First-principles data

- Ni/Au(111) (single adatom, B step, triangular microfacet): transition-state theory on RPBE with r²SCAN+rVV10's prefactor (remark: the same calculation in r2SCAN+rVV10 missed its lab check on barriers; the adatom is metastable, as it's lower once it enters or rearranges the surface; only a scale, as the barrier is under 3 kT) rate per path of hopping on the terrace (250 °C) 1.2e+11 s⁻¹, rate per path of hopping on the terrace (400 °C) 2.1e+11 s⁻¹
- diamond-cubic Ge (Fd-3m, No. 227), carbon–phosphorus defect pair (C_Ge–P_Ge), at the measured lattice, charge -1, C3v symmetry, local vibrational mode: the highest of 2, 2-fold degenerate: r2SCAN meta-GGA isotope shift of the harmonic wavenumber (¹³C in place of ¹²C at the defect's C) -24.8 cm-1
- amorphous oxide of In and Zn in the atomic ratio 1:1, O atom (bonded to 3 In at 2.08 to 2.12 Å), defect-free, quenched sample 5: r2SCAN meta-GGA (remark: such values missed their lab check; a learned potential made the glass) quadrupole coupling C_Q of ¹⁷O 6.26 MHz, field-gradient asymmetry η 0.37
- wurtzite AlN co-doped with Ga (8.33% of cation sites) and La (8.33% of cation sites), stress-free, one quasi-random Al40Ga4La4N48 cell, lowest unconstrained path found for polarization reversal in 48 formula units: DFT (PBEsol) (remark: not checked against measurements) switching barrier 65.9 meV per formula unit
- rutile GeO2 (P42/mnm) with Si on 2.08% of the Ge sites (7.5×10²⁰ cm⁻³), periodic array of neutral dopants, at the undoped r2SCAN lattice, no spin-orbit coupling: TASK on r²SCAN geometries (remark: not checked against measurements) dopant scattering potential for electrons (rms matrix element times cell volume, between states 0.62 Å⁻¹ apart and 1.07 eV from the band edge) 45 eV Å³
- an antiparallel bilayer of Bi2SeTe2 sliding from AbCaB CbAcB to AbCaB AcBaC stacking, sites lettered from the bottom, anions in capitals: rev-vdW-DF2 (remark: not checked against measurements; sensitive to the choice of valence shells) interlayer binding energy 19.89 meV/Å², sliding barrier 30.76 meV per unit cell, sliding barrier per area 1.926 meV/Å², peak interlayer shear stress 396 MPa
- amorphous In-Ga-Zn oxide (In:Ga:Zn = 2:1:2), Ga atom (bonded to 5 O; 3.85 Å from the defect) at an O vacancy holding one H (charge +1; as H on metal; the missing O was bonded to 1 Ga and 3 Zn; nearest metals Zn at 2.0 Å, Zn at 2.2 Å, Ga at 2.3 Å, Zn at 2.7 Å and Zn at 3.3 Å): r2SCAN meta-GGA (remark: not checked against measurements; a learned potential made the glass; without the cell's charged background, about 0.2 eV higher per unit of positive charge; with the core hole its sign may differ) initial-state Ga 1s binding-energy shift (relative to its element's mean in the defect-free film) -0.13 eV, initial-state Ga 1s binding-energy shift (relative to the same atom without the defect) 0.05 eV
- ordered Hf0.5Zr0.5O2 (Pc, No. 7), lanthanum–titanium defect pair (La_Hf–Ti_Hf), polar orthorhombic phase, Hf and Zr in alternate (001) planes, charge 0, spin 1/2, about C1 symmetry, nucleus: Ti with 7 O at 1.86 to 2.40 Å, part of the defect, 2.16 Å from the atom with the most spin: HSE06 hybrid DFT (remark: transition-metal guests' couplings missed their lab check; a lower, rearranged state exists; much of the isotropic part may be the PAW potential's error; the orbital term is left out, and may be large) principal ⁴⁷Ti hyperfine value (smallest in size) 2.96 MHz, principal ⁴⁷Ti hyperfine value (middle in size) 3.38 MHz, principal ⁴⁷Ti hyperfine value (largest in size) 3.90 MHz, core-polarization part of the isotropic ⁴⁷Ti hyperfine coupling -1.95 MHz
- a single Pt adatom at a B step (with a triangular microfacet) of Ru(0001): transition-state theory on RPBE with PBEsol's prefactor (remark: the same calculation in r2SCAN+rVV10 missed its lab check on barriers) rate per path of hopping along the step's foot (25 °C) 50 s⁻¹, rate per path of hopping along the step's foot (100 °C) 6100 s⁻¹, rate per path of hopping along the step's foot (250 °C) 1.5e+06 s⁻¹, rate per path of hopping along the step's foot (400 °C) 3e+07 s⁻¹
- a parallel bilayer of GaS midway between AbbA BccB and AbbA CaaC stacking, under a vertical pressure of 1 GPa, sites lettered from the bottom, anions in capitals: rev-vdW-DF2 (remark: not checked against measurements) energy (enthalpy) relative to AbbA BccB stacking 21.15 meV per unit cell, interlayer spacing between the facing atomic planes 3.076 Å
- amorphous oxide of In and Zn in the atomic ratio 2:1, O atom (bonded to 2 In and 1 Zn; 2.66 Å from the defect) at interstitial H (charge +1; as a hydroxyl; nearest metals In at 2.6 Å, In at 2.6 Å, In at 2.6 Å, In at 2.7 Å and Zn at 2.8 Å): LAK on r²SCAN geometries (remark: such values missed their lab check; a learned potential made the glass; includes a lasting rearrangement of the glass) quadrupole coupling C_Q of ¹⁷O 4.81 MHz
- amorphous oxide of In and Zn in the atomic ratio 1:2, O atom (bonded to 2 In and 2 Zn; 3.48 Å from the defect) at an O vacancy holding one H (charge +1; as H on metal; the missing O was bonded to 2 In and 2 Zn; nearest metals Zn at 2.0 Å, In at 2.1 Å, Zn at 2.1 Å, In at 2.5 Å and Zn at 2.9 Å): HSE06 on r²SCAN geometries (remark: such values missed their lab check; a learned potential made the glass; the sign means little, as η is near 1) quadrupole coupling C_Q of ¹⁷O -2.15 MHz
- monoclinic HfO2 (P21/c, No. 14), selenium substitutional on oxygen (Se_O), charge +3, spin 1/2, on the O site with 3 Hf at a mean 2.08 Å, about C1 symmetry, nucleus: O with 4 Hf at 2.12 to 2.39 Å, 3.14 Å from the atom with the most spin: HSE06 hybrid DFT (remark: this charge is never the stable one) isotropic ¹⁷O hyperfine coupling a -6.60 MHz, axial ¹⁷O hyperfine coupling b (A∥ = a + 2b) -4.35 MHz, quadrupole coupling eQVzz/h of ¹⁷O -0.71 MHz, field-gradient asymmetry η 0.77, net spin on the atom (in its Voronoi cell) 0.033 electrons, net s spin on the atom (in its PAW sphere) 0.001 electrons
- TiN(111), with a full layer of NH in the places of the next N, O atom (in C9H21O3Ti; bonded to C and Ti; accepting an H bond from N; one of 3 alike) of the adsorbed product of the step N-H* + Ti(OiPr)4 → N-Ti(OiPr)3* + iPrOH, coverage 1.08 per nm²: r²SCAN+rVV10 (remark: an idealized termination; the product may have lower forms) bond length O-C 1.41 Å, bond length O-Ti 1.83 Å, hydrogen-bond length from H to its acceptor (accepted from N) 1.99 Å, height above the adsorbate-free surface's top heavy atom 2.6 Å
- Si (Fd-3m, No. 227), ordered N-for-Si substitution (1 per 16 Si sites), neutral Si15N cell of symmetry R3m, in tension along [111], other stresses relaxed: r2SCAN meta-GGA (remark: not checked against measurements; run without spin, though a magnetic state lies lower at the highest stress; the cell distorts with no load, and only one orientation of that was followed; earlier instabilities weren't tested) ideal tensile strength (first peak of the true stress) 17.7 GPa, engineering tensile strain at the peak stress 17.5 %, change in the ideal tensile strength from the pure host's -17.3 %
- O_i near the a-Al2O3/a-InGa3Zn2O8 interface, 0.2 Å into the amorphous Al2O3 from interface 1, bonded to 1 Ga + 1 O at charge +1, bonded to 2 Ga + 1 Zn at charge -2: HSE06 hybrid DFT (remark: one site in one model) net spin moment (charge state 0) 0.00 μB, length of the O atom's shortest bond, to O (charge state 0) 1.453 Å, intrinsic atomic orbital (IAO) charge of the O atom (charge state 0) -0.45 e
- CH3CH(CH3)OH on EtCp-precovered Mo(110) (2.3 EtCp/nm²), 1.75 nm² cell: RPBE//rev-vdW-DF2 (remark: the same calculation in rev-vdW-DF2 missed its lab check on clean surfaces; the clean surface's cell may differ in width) change in adsorption energy from the clean surface (positive if weaker) 0.59 eV
- amorphous oxide of Ga and Zn in the atomic ratio 5:1, O atom (bonded to 2 Ga and 1 Zn; 3.71 Å from the defect) at interstitial H (charge +1; as a hydroxyl; nearest metals Ga at 2.3 Å, Zn at 2.3 Å, Ga at 2.6 Å, Ga at 2.7 Å and Ga at 2.8 Å): r2SCAN meta-GGA (remark: such values missed their lab check; a learned potential made the glass; includes a lasting rearrangement of the glass) quadrupole coupling C_Q of ¹⁷O 5.59 MHz, field-gradient asymmetry η 0.28
- reaction Hf(NH3)Cp2Cl* → HfCp2Cl* + NH3* on Hf/N-terminated HfN(100): rev-vdW-DF2 (remark: this method puts whole depositions too far uphill) reaction energy (each species adsorbed separately) -1.48 eV
- reaction AlH3(N(CH3)3)* → AlH2(N(CH3)3)* + H* on Al-terminated Al3Ti(110) precovered with 7.1 Br per nm², 1.4 nm² cell: harmonic transition-state theory on RPBE//rev-vdW-DF2 (remark: the surface itself rearranges; an adsorbed state may be short-lived; the layer has a lower arrangement that the search missed; the layer rearranges into a higher form than its reference, and a lower one may exist; the search may have missed a lower arrangement of the layer; may include a further rebuilding of the surface; may be too fast, as any rise to the separated fragments isn't counted) log10 of the forward rate constant in s⁻¹ (200 °C) 6.3, log10 of the forward rate constant in s⁻¹ (300 °C) 7.5, log10 of the forward rate constant in s⁻¹ (400 °C) 8.3
- amorphous oxide of In and Ga in the atomic ratio 2:1, O atom (bonded to 4 In; 2.73 Å from the defect) at an O vacancy holding one H (charge +1; as H on metal; the missing O was bonded to 4 In; nearest metals In at 2.1 Å, In at 2.1 Å, In at 2.4 Å, In at 2.5 Å and Ga at 3.4 Å): LAK on r²SCAN geometries (remark: such values missed their lab check; a learned potential made the glass) quadrupole coupling C_Q of ¹⁷O 3.50 MHz
- amorphous mixed oxide of indium, gallium and zinc in the atomic proportions 5:1:3, O atom (neighbours Ga at 1.81 Å (which has 4 O), In at 2.10 Å (6 O), In at 2.27 Å (5 O); 3.37 Å from the defect) at an O vacancy (charge 0; the missing O was bonded to 4 In; nearest metals In at 1.8 Å, In at 1.9 Å, In at 1.9 Å, In at 3.6 Å and In at 3.7 Å): r²SCAN with a full core hole (remark: such values missed their lab check; a learned potential made the glass) shift of the onset of the O K-edge absorption (relative to the same atom without the defect) -0.01 eV, shift of the centroid of the O K-edge absorption (relative to the same atom without the defect) 0.21 eV
- gas-phase reaction VI3 → VI2 + I: a collision-limit estimate on CCSD(T)//PBE0-D3(BJ) (remark: not checked against measurements; the program warned about an electronic state) log10 of an upper bound on the high-pressure rate constant in s⁻¹ (400 °C) -0.3
- AlN:Pb (P63mc, [Pb] = 1.3×10²¹ cm⁻³, 2.78% of Al sites), periodic array of neutral dopants, at the undoped r2SCAN lattice, no spin-orbit coupling: LAK on r²SCAN geometries (remark: not checked against measurements) magnetic moment per dopant 1 μB, magnetic moment on Pb 0.25 μB, magnetic moment on Pb's neighbors 0.60 μB